Simulation summary

When the (010) face of HfFe2PbO6 (Pmn2_1, no. 31) (slab thickness = 11.1 Å) is calculated with PBEsol (remark: not the ground state; doubtful), the specific surface energy is 0.48 J/m².
We ran HSE06 on the (010) face of AuPdCs2O4 (Amm2, no. 38) (slab thickness = 5.2 Å) and found that its density of electronic states g(E) within roughly 0.2 eV on either side of the Fermi level is 0.268 states/eV per atom.